| crystal | symmetry | case | functional | remark | result |
|---|---|---|---|---|---|
| AuPd | Pmmn, #59 | on the lattice of AuCu | vdW-DF3-opt2 | - | DOS within ~0.2 eV of EF 0.763 states/eV per atom; average vF 4.034 10⁵ m/s |
| RbLiZnF₆ | P312, #149 | - | LDA | doubtful: the average over energy may be far from the value at the Fermi level itself, and can even change the other way | DOS within ~0.2 eV of EF 1.232 states/eV per atom |
| Y4InZn | P4/mmm | on the lattice of Y4AuZn | OFR2 | - | DOS within ~0.2 eV of EF 1.137 states/eV per atom |
| Sr₂Zn₂In₂GaSn₃ | C2, #5 | - | PBEsol | - | DOS within ~0.2 eV of EF 0.293 states/eV per atom; G_VRH 17.11 GPa; Young's modulus E in the Hill approximation 45.86 GPa; Poisson's ratio (Voigt–Reuss–Hill average) 0.340; aggregate compressional wave velocity VP 3.345 km/s; speed of sound (shear waves, polycrystal) 1.647 km/s |
| ZrAgZn | P-6m2, #187 | - | TPSS | doubtful | DOS within ~0.2 eV of EF 0.621 states/eV per atom |
| ZrPt₂Zn | P4/mmm, #123 | - | BEEF-vdW | - | DOS within ~0.2 eV of EF 0.782 states/eV per atom; average vF 3.532 10⁵ m/s |
| CoNi₃In₄ | Im-3m, #229 | - | r2SCAN+rVV10 | - | DOS within ~0.2 eV of EF 0.339 states/eV per atom; spin polarization around the Fermi energy -7.27 %; maximum atom-resolved spin moment 1.516 μB |
| ordered Hf₀.₅Zr₀.₅Cu | P4mm, #99 | on the lattice of HfZrAg2 | HSE06 | - | DOS within ~0.2 eV of EF 0.527 states/eV per atom; average vF 4.548 10⁵ m/s |
| OsSi₂ | P4/mmm, #123 | - | HSE06 | - | DOS within ~0.2 eV of EF 0.153 states/eV per atom; G_VRH 113.1 GPa; Young's modulus E in the Hill approximation 288.1 GPa; elastic modulus C11 424.3 GPa; elastic modulus C12 84.08 GPa; elastic modulus C13 101.6 GPa |
| PtAl₆Ge₂ | P-62m, #189 | - | LDA | - | DOS within ~0.2 eV of EF 0.274 states/eV per atom |
| NiCu2 | I4/mmm | - | HSE06 | - | DOS within ~0.2 eV of EF 0.361 states/eV per atom; average vF 8.320 10⁵ m/s |
| Ba₂Cu₃S₅ | Cmmm, #65 | +1% biaxial strain in the (001) plane | N12 | - | DOS within ~0.2 eV of EF 0.341 states/eV per atom; strain energy Es 1.926 meV per atom; mean in-plane stress σ∥ (positive = tensile) 1.560 GPa |
| In₂NBi | P4/nmm, #129 | - | PBEsol | - | DOS within ~0.2 eV of EF 0.419 states/eV per atom |
| Ca2PdAl3 | R-3m | - | rev-vdW-DF2 | - | DOS within ~0.2 eV of EF 0.493 states/eV per atom |
| YAu5 | P-62m | - | OFR2 | doubtful: the average over energy may be far from the value at the Fermi level itself, and can even change the other way | DOS within ~0.2 eV of EF 0.443 states/eV per atom |
| Y2MgAl | P4/mmm | on the lattice of Y2ZnAl | HSE12s | - | DOS within ~0.2 eV of EF 0.483 states/eV per atom; average vF 3.946 10⁵ m/s |